Compound & Space group & Method & Result \\
\hline
Mg$_4$NiCu & P6$_2$22, No. 180 & r2SCAN & Ni 3d partial density of states at the Fermi level per eV per Ni atom 0.49; Cu 3d partial density of states at the Fermi level per eV per Cu atom 0.052 \\
Zn(HSO$_4$)$_2$ & P2$_1$/c, No. 14 & r2SCAN shifted to the HSE06 gap & n (λ = 589 nm, E at 8° to c) 1.58; refractive index n along [010] at λ = 589 nm 1.61; principal refractive index at 589 nm (axis close to the bc-plane normal) 1.61 \\